According to PBE0-D3(BJ) on r²SCAN+rVV10 geometries, the reaction Si-N + H2O → Si-OH + H-N of one molecule with one Si-N bond in non-crystalline Si2N2O (for one 1.87 Å bond chosen to give a low-energy product, with 1 O plus 3 N around the Si under attack and 3 Si around the leaving N, at 89° and 153° to the bond) (remark: the same calculation in r2SCAN+rVV10 missed its lab check on reaction energies; a learned potential made the glass) has a reaction energy (from the free gas and the empty glass, negative if favourable) of -1.98 eV.
According to DFT-PBEsol, P42/nmc ZrO2 with 6.25 cation% Ce layered plane by plane into adjacent cation planes normal to the polar phase's b-axis (relaxed lattice, Zr30Ce2O64 simulation cell) has a shortest edge of the pseudocubic cell of 5.090 Å, a middle edge of the pseudocubic cell of 5.091 Å and a longest edge of the pseudocubic cell of 5.192 Å.
At the DFT-PBEsol level, the solute element Cu at the (0001)-oriented free surface of hexagonal Ru (P6_3/mmc, No. 194) (unreconstructed vicinal (01-19) surface with alternating A and B steps, mean terrace width 10.5 Å, Cu substituting for an edge Ru atom of the close-packed B step (triangular microfacet), one Cu per 8.1 Å of step length) shows a height above the unrelaxed step edge of -0.07 Å, an offset from the unrelaxed step edge towards the lower terrace of -0.08 Å and a shortest Cu-Ru distance of 2.55 Å.
At the rev-vdW-DF2 level, PF3* → PF2* + F* on the Al-terminated RuAl(100) surface (remark: not checked against measurements; an adsorbate has partly split) shows a reaction energy (each species adsorbed separately) of -0.43 eV.
At the ωB97M-V//ωB97X-D3(BJ) level, the gas-phase dissociation TaMeCl4⁺ → TaMeCl3 + Cl⁺ (remark: not checked against measurements) shows a dissociation energy at 0 K of 7.62 eV.
At the DFT-r2SCAN level, an O atom (bonded to 2 In and 2 Zn at 1.91 to 2.50 Å) in a-In–Ga–Zn–O with cation ratio In:Ga:Zn = 5:1:3 (melt-quench model no. 4, without defects) (remark: such values missed their lab check; a learned potential made the glass) shows a quadrupole coupling C_Q of ¹⁷O of -2.67 MHz and a field-gradient asymmetry η of 0.59.
According to PBE0-D3(BJ), the gas-phase reaction Zr(NMe2)4(NH2Me) → Zr(NMe2)4 + MeNH2 (remark: not checked against measurements) has a bond dissociation enthalpy at 298 K of 51.3 kJ/mol and a reaction entropy at 298 K and 1 bar of 167 J/(mol K).
At the TASK on r²SCAN+rVV10 geometries level, 2H-WS2 (P63/mmc) with As on 2.08% of the S sites (7.7×10²⁰ cm⁻³) (bulk layered crystal, periodic array of neutral dopants, at the undoped r2SCAN+rVV10 lattice, no spin-orbit coupling) (remark: not checked against measurements) shows a calculated band gap of the undoped host of 1.374 eV.
According to r²SCAN+rVV10//rev-vdW-DF2, CHNH* → CNH* + H* on Al/Ni-terminated NiAl(110) (remark: not checked against measurements) has a reaction energy (each species adsorbed separately) of 0.16 eV.
At the HSE06 ΔSCF on r²SCAN geometries level, Na on Cu's site in Cu2O (Pn-3m) (charge 0, atom: O with 3 Cu at 1.81 Å and 1 Na at 2.10 Å, 2.1 Å from the defect) (remark: such values missed their lab check) shows a core-level O 1s binding-energy shift (relative to the perfect crystal) of -0.85 eV.
According to DD-RSH-CAM, a F dopant on an O site (F_{O}) in rutile (TiO2) (remark: a further charge may be stable; this method missed its lab check) has a highest stable charge of 1 e and a lowest stable charge of 0.00 e.
According to optB88-vdW//rev-vdW-DF2, the SiH(CH3)3/Ir(111) adsorption system (remark: the same calculation in rev-vdW-DF2 missed its lab check on binding energies) has a harmonic free energy of adsorption at 10 Pa (200 °C) of 0.51 eV, a harmonic free energy of adsorption at 10 Pa (300 °C) of 0.73 eV and a harmonic free energy of adsorption at 10 Pa (400 °C) of 0.94 eV.
According to DD-PBE0 on HSE06 geometries, a native O interstitial (O_{i}) in α-quartz SiO2 (charge +1, spin 1/2, about C1 symmetry, nucleus: Si with 4 O at 1.57 to 1.78 Å, 1.78 Å from the atom with the most spin) has a net spin on the atom (in its Voronoi cell) of -0.002 electrons.
According to r²SCAN+rVV10//rev-vdW-DF2, Ni/Si-terminated NiSi(111) with adsorbed SiH (remark: the same calculation in rev-vdW-DF2 missed its lab check) has a formation energy (against SiH4(g) and H2(g)) of -1.21 eV.
According to r²SCAN-D4/SMD//B3LYP-D4, H2O + Sc(OH)2(OScF(OH)(H2O))(H2O) = ScF(OH)2(H2O) + Sc(OH)3(H2O) (aqueous, left to right) (1 mol dm⁻³ in pure water, undissociated forms, no explicit solvent) (remark: checked against only a few measurements) has a Gibbs energy of reaction at 25 °C of 40.1 kJ/mol.
According to DD-r²SCAN + one-dimensional multiphonon theory with HSE06 coupling, a Rh interstitial defect (Rh_{i}) in wurtzite GaN (total spin moment of 1 μB in the +2 charge state and 2 μB in the +1 charge state) (remark: other routes probably dominate; depends on where the coupling is taken; such values missed their lab check badly, and real capture can be far faster) has a direct multiphonon capture cross-section at 300 K (electron capture at charge +2) of 4.4e-19 cm².